Calculated properties

- clean W(110), reaction Hf(NMe2)4 → C8H23HfN4* + H* (by C-H scission; Hf(NMe2)4 = tetrakis(dimethylamido)hafnium) at a full inhibitor layer of thiophene (bound by thiophene → C4H4S*; 2.7 per nm²), 1.48 nm² surface unit cell, gas-phase pressure of 10 Pa: transition-state theory on r2SCAN+rVV10 (remark: not checked against measurements; with estimated vibrations) Arrhenius activation energy E<sub>a</sub> with the adsorbed state as initial state, T = 250 °C 0.82 eV, lg(A/s⁻¹) for the forward reaction of the adsorbed reactant, T = 250 °C 8.5, log10 of the first-order rate constant for reaction of the adsorbed species, in s⁻¹, at 250 °C 0.7, log10 of the back-reaction rate constant in s⁻¹ at 250 °C 9.2, log10 of the reaction probability at 250 °C -10.0
- amorphous SiO<sub>2</sub> surface with an OH density of 4.1 nm⁻², reaction O-H* + SiPh(OMe)3 → O-SiPh(OMe)2* + MeOH (SiPh(OMe)3 = trimethoxy(phenyl)silane), 1.45 nm² surface unit cell, gas-phase pressure of 10 Pa: transition-state theory on ωB97M-V//r2SCAN+rVV10 (remark: r2SCAN+rVV10 missed its lab check on sticking probabilities; one patch of a glass that a learned potential made; the slab has a lower form) Arrhenius activation energy E<sub>a</sub> with the adsorbed state as initial state, T = 250 °C 1.35 eV, log10 of the first-order rate constant for reaction of the adsorbed species, in s⁻¹, at 250 °C -2.2, log10 of the back-reaction rate constant in s⁻¹ at 250 °C -2.4, log10 of the reaction probability at 250 °C -8.5
- amorphous Al<sub>2</sub>O<sub>3</sub> surface with an OH density of 7.2 nm⁻², reaction OH* + Hacac → acac* + H2O (Hacac = acetylacetone (enol)), 1.11 nm² surface unit cell, gas-phase pressure of 10 Pa: transition-state theory on HSE06-D3(BJ)//r2SCAN+rVV10 (remark: r2SCAN+rVV10 missed its lab check on sticking probabilities; one patch of a glass that a learned potential made; the slab has a lower form) Arrhenius activation energy E<sub>a</sub> with the adsorbed state as initial state, T = 250 °C 0.64 eV, log10 of the first-order rate constant for reaction of the adsorbed species, in s⁻¹, at 250 °C 6.9, log10 of the reaction probability at 250 °C -0.3
- amorphous Si3N4 with 4.3 NH2 and 4.3 NH per nm², reaction [C6H4N3]* + HfCl4 → Cl* + [C6H4N3]HfCl3 at a full inhibitor layer of benzotriazole (bound by benzotriazole + NH2* → C6H4N3* + NH3; 3.4 per nm²), less one molecule per cell,, 1.16 nm² cell, gas at 10 Pa: transition-state theory on HSE06-D3(BJ)//r2SCAN+rVV10 (remark: not checked against measurements; an unconfirmed saddle; its edge-sharing tetrahedra may be unusually reactive; one patch of a glass that a learned potential made; the slab has a lower form; with estimated vibrations) Arrhenius activation energy E<sub>a</sub> with the adsorbed state as initial state, T = 250 °C 0.78 eV, log10 of the first-order rate constant for reaction of the adsorbed species, in s⁻¹, at 250 °C 5.6, log10 of the back-reaction rate constant in s⁻¹ at 250 °C 9.2, log10 of the reaction probability at 250 °C -0.8
- amorphous HfO2 with 6.7 OH per nm², reaction O-H* + Ru(EtCp)2 → O-Ru(EtCp)* + EtCpH (Ru(EtCp)2 = bis(ethylcyclopentadienyl)ruthenium) at a full inhibitor layer of bis(dimethylamino)dimethylsilane (bound by SiMe2(NMe2)2 + H* → SiC4H12N* + C2H7N; 1.7 per nm²), 1.19 nm² cell, gas at 10 Pa: transition-state theory on optB88-vdW//r2SCAN+rVV10 (remark: not checked against measurements; a surface atom is drawn up, over an unknown barrier; an unconfirmed saddle; one patch of a glass that a learned potential made; with estimated vibrations) Arrhenius activation energy E<sub>a</sub> with the adsorbed state as initial state, T = 250 °C 3.50 eV, log10 of the first-order rate constant for reaction of the adsorbed species, in s⁻¹, at 250 °C -21.3, log10 of the back-reaction rate constant in s⁻¹ at 250 °C 7.6, log10 of the reaction probability at 250 °C -30.9
- clean TiN (100) facet, reaction [C2H2N3]* + MoO2Cl2 → Cl* + [C2H2N3]MoO2Cl* at a full inhibitor layer of 1,2,4-triazole (bound by triazole → C2H2N3* + ½ H2; 5.6 per nm²), less one molecule per cell,, 1.78 nm² surface unit cell, gas-phase pressure of 10 Pa: transition-state theory on rev-vdW-DF2//r2SCAN+rVV10 (remark: not checked against measurements; with estimated vibrations) Arrhenius activation energy E<sub>a</sub> with the adsorbed state as initial state, T = 400 °C 1.18 eV, log10 of the first-order rate constant for reaction of the adsorbed species, in s⁻¹, at 400 °C 4.4, log10 of the forward rate per site in s⁻¹ at 400 °C, ignoring the reverse reaction -1.1
- clean Cu(111), reaction Hf(OtBu)4 → C16H35HfO4* + H* (by C-H scission; Hf(OtBu)4 = tetrakis(tert-butoxo)hafnium) at a full inhibitor layer of butylphosphonic acid (bound by BuPO3H2 → PC4H10O3* + ½ H2; 5.4 per nm²), 1.48 nm² surface unit cell, gas-phase pressure of 10 Pa: transition-state theory on optB88-vdW//r2SCAN+rVV10 (remark: not checked against measurements; a surface atom is drawn up, over an unknown barrier; from a constrained structure, not a true saddle; with estimated vibrations) Arrhenius activation energy E<sub>a</sub> with the adsorbed state as initial state, T = 250 °C 2.87 eV, log10 of the first-order rate constant for reaction of the adsorbed species, in s⁻¹, at 250 °C -16.0, log10 of the reaction probability at 250 °C -29.1
- bare Mo(110), reaction MoOCl4 → MoOCl3* + Cl* at a full inhibitor layer of butylphosphonic acid (bound by BuPO3H2 → PC4H10O3* + ½ H2; 5.9 per nm²), less one molecule per cell,, 1.54 nm² cell, gas at 10 Pa: transition-state theory on r2SCAN+rVV10 (remark: not checked against measurements; each molecule is taken to wait as the bound ion; from a constrained structure, not a true saddle; the adsorbed precursor is ionized, so this holds only at about one per cell; the inhibitors move aside, over an unknown barrier; the reference layer relaxed to a lower form; the top may be a constrained point on the way into the layer; with estimated vibrations) Arrhenius activation energy E<sub>a</sub> with the adsorbed state as initial state, T = 400 °C 1.67 eV, lg(A/s⁻¹) for the forward reaction of the adsorbed reactant, T = 400 °C 12.2, log10 of the first-order rate constant for reaction of the adsorbed species, in s⁻¹, at 400 °C -0.3, log10 of the forward rate per site in s⁻¹ at 400 °C, ignoring the reverse reaction -0.3
- clean Ru(0001), reaction [C6H13S]* + HfCl4 → Cl* + [C6H13S]HfCl3 at a full inhibitor layer of hexanethiol (bound by HexSH → C6H13S* + ½ H2; 5.7 per nm²), 1.57 nm² surface unit cell, gas-phase pressure of 10 Pa: transition-state theory on optB88-vdW//r2SCAN+rVV10 (remark: not checked against measurements; from a constrained structure, not a true saddle; the top may be a constrained point on the way into the layer; with estimated vibrations) Arrhenius activation energy E<sub>a</sub> with the adsorbed state as initial state, T = 250 °C 2.92 eV, log10 of the first-order rate constant for reaction of the adsorbed species, in s⁻¹, at 250 °C -16.1, log10 of the reaction probability at 250 °C -29.9